r2SCAN+rVV10 gives KAs4O6Br in P6/mmm a rms displacement at 298 K (Br, c) of 0.204 Å and a rms displacement at 298 K (Br, perpendicular to c) of 0.141 Å.